Computed values

| Compound | Symmetry | Case | Method | Remark | Isotropic component of the ¹⁷⁷Hf hyperfine tensor [MHz] | Dipolar ¹⁷⁷Hf hyperfine coupling constant T (A∥ = a_iso + 2T) [MHz] |
|---|---|---|---|---|---|---|
| monoclinic HfO₂ | P2₁/c | Sr_Hf-W_Hf complex, charge -1, spin 1/2, about C1 symmetry, nucleus: Hf with 7 O at 2.03 to 2.24 Å, 3.55 Å from the atom with the most spin | r2SCAN on HSE06 geometries | hardly checked against measurements for such a metal; the isotropic part lacks core polarization | 6.04 | 0.37 |
| ZrHfO₄ | Pc | La_Zr-Ta_Hf complex, polar orthorhombic phase, Hf and Zr in alternate (001) planes, charge +1, spin 1/2, about C1 symmetry, nucleus: Hf with 7 O at 2.02 to 2.28 Å, 4.02 Å from the atom with the most spin | DD-PBE0 on HSE06 geometries | a lower, rearranged state exists; the isotropic part lacks core polarization | 14.5 | 5.17 |